DFT (r2SCAN) gives CoIr$_{7}$ [Fm-3m] (remark: the magnetic order is undecided) a net magnetization of 0.42 μ_B/atom.
r²SCAN+rVV10 predicts that Zr$_{3}$SiO [Cmcm] has a net magnetization of 0.00 μ_B/atom.
PBE0 gives Ca$_{3}$La$_{2}$Ag$_{3}$BiF$_{18}$ [P3] a net magnetization of 0.00 μ_B/atom.
DFT (r2SCAN) gives La$_{5}$Cu$_{6}$ [Cmmm] (remark: the magnetic order is undecided) a net magnetization of 0.09 μ_B/atom.
DFT (r2SCAN) predicts that PdPtGe$_{2}$ [P2$_{1}$/m] has a net magnetization of 0.00 μ_B/atom.
hybrid DFT (HSE06) predicts that Li4Ni3Sn5O16 [P1] has a net magnetization of 0.00 μ_B/atom.
r²SCAN+rVV10 predicts that CsSnIO$_{6}$ [P312] has a net magnetization of 0.00 μ_B/atom.
DFT (r2SCAN) gives VFe14Ga [Cmmm] a net magnetization of 2.12 μ_B/atom.
DFT (r2SCAN) gives LiZr4N5 [I4/m] a net magnetization of 0.00 μ_B/atom.
r²SCAN+rVV10 gives BaMg(SeO3)2 [P21/c] a net magnetization of 0.00 μ_B/atom.
DFT (r2SCAN) predicts that Sc$_{3}$SiTe$_{2}$ [I4/mmm] has a net magnetization of 0.00 μ_B/atom.
DFT (r2SCAN) gives Sr$_{2}$Sc$_{2}$(B$_{2}$O$_{5}$)(BO$_{3}$)$_{2}$ [P-1] a net magnetization of 0.00 μ_B/atom.
DFT (r2SCAN) predicts that Cr12Rh17 [I-43m] has a net magnetization of 0.00 μ_B/atom.
r²SCANh predicts that Ca$_{7}$MgTi$_{16}$O$_{40}$ [Fmm2] has a net magnetization of 0.00 μ_B/atom.
r²SCAN+rVV10 predicts that Rb$_{2}$S$_{3}$ [Cmc2$_{1}$] has a net magnetization of 0.00 μ_B/atom.
DFT (r2SCAN) predicts that PdIn6Sn2 [Amm2] has a net magnetization of 0.00 μ_B/atom.